Calculated properties

Compound & Space group & System & Method & Remark & Result \\
\hline
Pt$_2$CoNiGe$_2$ & P$\bar{4}$m2 & - & DFT (LDA) & - & density of states within about 0.2 eV of the Fermi level 0.450 states/eV per atom \\
cubic potassium hexachlorostannate & Fm$\bar{3}$m & - & HSE03 & - & computed band gap 3.51 eV \\
Ta$_2$NbRu$_3$ & P4/mmm & at 20 GPa & WC & - & density of states within about 0.2 eV of the Fermi level 0.757 states/eV per atom \\
C$_{12}$H$_{10}$Cl$_2$HgN$_2$O$_4$ & P$\bar{1}$ & - & HSE06+D3(BJ) & - & computed smallest direct gap 3.566 eV \\
ZrAgAl & Imma & - & EAM (force field) & - & shear modulus (Hill average) 34.90 GPa; Young's modulus (Hill average) 95.46 GPa; Poisson's ratio (Hill average) 0.367; longitudinal speed of sound in a polycrystal 4.976 km/s; transverse speed of sound in a polycrystal 2.278 km/s; elastic Debye temperature 288.5 K \\
SrAuSn2Ge & I4mm & - & DFT (LDA) & - & density of states within about 0.2 eV of the Fermi level 0.293 states/eV per atom \\
Zn$_2$VSe$_4$ & I$\bar{4}$ & - & MGGAC & - & density of states within about 0.2 eV of the Fermi level 0.186 states/eV per atom; spin polarisation near the Fermi level 100 %; largest spin moment on one atom 1.228 μB \\
Co$_5$Ag$_3$ & Pmm2 & - & PET-OMat-S (machine-learned potential) & - & volume 13.6 Å³ per atom \\
Ta$_4$Mo$_2$C$_3$ & P3m1 & - & DFT (LDA) & - & density of states within about 0.2 eV of the Fermi level 0.363 states/eV per atom \\
ScCrC2 & P4/nmm & - & PET-OMat-S (machine-learned potential) & - & elastic constant C44 56.85 GPa; Poisson's ratio (Hill average) 0.326; longitudinal speed of sound in a polycrystal 7.916 km/s; transverse speed of sound in a polycrystal 4.019 km/s; elastic Debye temperature 612.0 K \\
Ti$_2$VTe$_4$ & P$\bar{1}$ & - & DFT-r2SCAN & - & net magnetic moment 0.29 μB per atom \\
Mg4ZnSe5 & R-3m & - & SevenNet-l3i5 (machine-learned potential) & without LO-TO splitting & highest zone-center phonon frequency 288 cm⁻¹ \\